DFT results

When a neutral H interstitial in Ga4AlAs4Sb (space group P1) (30-atom cell, from the pure elements) is calculated with GGA-PBEsol (remark: doubtful), the formation energy is 1.3 eV.

We ran WC on the neutral V_C defect (site 3 of 3) in rhombohedral Zr2Hf2C3 (space group R3m) (supercell of 28 atoms) and found that its electronic density of states near the Fermi level (within about 0.4 eV) is 0.436 states/eV per atom.

We ran HSE06@PBE on the Si_Sb defect in orthorhombic AsSbSe3 (space group Pnma) (substituted fraction x = 1/8) and found that its total spin magnetic moment of the cell is 0.996 Bohr magnetons and its largest local magnetic moment (spin contribution) is 0.168 Bohr magnetons.

We ran LDA (VWN) on tetragonal Bi3SrBaSb3 (space group P-4m2) and found that its electronic density of states near the Fermi level (within about 0.4 eV) is 0.580 states/eV per atom.

We ran RPBE on orthorhombic In2Sc3YN6 (space group Pmm2) (remark: doubtful: it includes the strain energy of another functional's geometry) and found that its heat of formation is -1.1 eV/atom.

We ran WC on the Sn_Bi defect in tetragonal CdGeBi2 (space group P-4m2) (x_Sn = 25%) and found that its electronic density of states near the Fermi level (within about 0.4 eV) is 0.436 states/eV per atom.

When a (11-20) slab of LiNbO3-type TaLiO3 (d_slab = 10.4 Å) is calculated with GGA-PBEsol (remark: doubtful: it includes the strain energy of another functional's geometry), the surface energy per unit area is 1.3 J m⁻².

We ran r2SCAN meta-GGA on a (100)-cut slab of CoMnF4 (t_film ≈ 10 Å, surface ∥ parent {110}_tet) (remark: not the ground state) and found that its ionization energy is 5.0 eV.

When an isolated sheet of tetragonal Pd5CoI2 (space group I4/mmm) (N = 2 layers) is calculated with r2SCAN meta-GGA, the work function Φ is 4.8 eV.

When a (11-20) slab of trigonal Cd2PI (space group P3m1) (d_slab = 10.9 Å) is calculated with GGA-PBEsol, the ionization energy is 5.0 eV.

When a (100) slab of tetragonal BiSr2 (space group I4/mmm) (d_slab = 5.0 Å) is calculated with GGA-PBEsol, the EA is 2.2 eV.

Measurements on bulk Cu2LaSi2 (ThCr2Si2 type, I4/mmm) find a band gap of 0 eV (a metal, no gap). We ran r2SCAN+rVV10 on a (100) slab of tetragonal Cu2LaSi2 (space group I4/mmm) (d_slab = 6.2 Å) and found that its calculated band gap E_g is 0.0 eV.